| Formula | Space group | System | Theory | Remark | Result |
|---|---|---|---|---|---|
| GaAlSb2 | P-4m2 | C-for-Sb substitution, an ordered alloy, in the growth that favours it most, with chemical potentials relative to the elements of 0 eV for C and -0.09 eV for Sb | r2SCAN+rVV10 with HSE06 band edges + a hydrogenic model with r2SCAN's band mass | not checked against measurements | E_f(q = 0, EF = E_VBM) 2.54 eV |
| alpha-MoTe2 | - | interstitial Ni atom, in the growth that favours it most, with chemical potentials relative to the elements of -0.07 eV for Ni | r2SCAN+rVV10 with HSE06 band edges | a lower state may be missing; the defect may not keep this charge in a larger cell; not checked against measurements | E_f(q = +2, EF = E_VBM) 0.86 eV |
| MgZn3Se4 | P-43m | Pt-for-Mg substitution, an ordered alloy, in the growth that favours it most, with chemical potentials relative to the elements of -0.21 eV for Pt and -2.36 eV for Mg | r2SCAN with HSE06 band edges | not checked against measurements | E_f(q = +2, EF = E_VBM) 0.98 eV; E_f(q = +1, EF = E_VBM) 1.04 eV; E_f(q = 0, EF = E_VBM) 1.99 eV; E_f(q = -1, EF = E_VBM) 3.85 eV; E_f(q = -2, EF = E_VBM) 6.23 eV; E_form (EF at midgap) 1.99 eV |
| luzonite Ga3AlAs4 | P-43m | Re on Al's site, an ordered alloy, in the growth that favours it most, with chemical potentials relative to the elements of 0 eV for Re and -1.09 eV for Al | r2SCAN with HSE06 band edges | not checked against measurements | E_f(q = +2, EF = E_VBM) 1.88 eV; E_f(q = +1, EF = E_VBM) 1.95 eV; E_f(q = 0, EF = E_VBM) 2.34 eV; E_f(q = -1, EF = E_VBM) 3.97 eV; E_form (EF at midgap) 2.34 eV |
| Si2CN4 | Aea2 | interstitial Mn atom, with chemical potentials relative to the elements of -1.38 eV for Mn | r2SCAN with HSE06 band edges | a lower state may be missing; the host itself is unstable; the chemical potentials are unsure; not checked against measurements | E_f(q = +1, EF = E_VBM) 0.30 eV; E_f(q = 0, EF = E_VBM) 3.48 eV; E_f(q = -1, EF = E_VBM) 7.27 eV; E_f(q = -2, EF = E_VBM) 11.40 eV; E_form (EF at midgap) 3.19 eV |
| In3AlAs4 | P-43m | interstitial Ar atom, an ordered alloy, in the growth that favours it most, with chemical potentials relative to the elements of 0 eV for Ar | r2SCAN+rVV10 with HSE06 band edges | a lower state may be missing; the defect may not keep this charge in a larger cell; not checked against measurements | E_f(q = +3, EF = E_VBM) 3.84 eV |
| MgZn7Se8 | F-43m | P-for-Mg substitution, an ordered alloy, with the pure elements as reservoirs | HSE06 | not checked against measurements | E_f(q = -1, EF = E_VBM) 7.34 eV |
| Ga7AlAs8 | F-43m | K-for-Ga substitution, an ordered alloy, on the 24g site with 4 As neighbours at a mean 2.46 Å, in the growth that favours it most, with chemical potentials relative to the elements of -1.08 eV for K and -0.71 eV for Ga | r2SCAN with HSE06 band edges | not converged with the cell's size; not checked against measurements | E_f(q = -1, EF = E_VBM) 4.34 eV; E_f(q = -2, EF = E_VBM) 5.22 eV; E_form (EF at midgap) 3.60 eV |